First-principles data

Task: estimate the DFT (r2SCAN) result for an O atom (bonded to 1 In and 3 Zn; 3.58 Å from the defect) at an O vacancy holding one H (charge +1; as H on metal; the missing O was bonded to 1 In and 3 Zn; nearest metals Zn at 1.9 Å, Zn at 2.0 Å, In at 2.3 Å, Zn at 2.6 Å and Zn at 3.4 Å) in amorphous In-Zn mixed oxide with a molar In-to-Zn ratio of 1:2 (remark: such values missed their lab check; a learned potential made the glass).
Answer: nuclear quadrupole coupling constant C_Q of ¹⁷O -2.85 MHz and electric-field-gradient (EFG) asymmetry η 0.62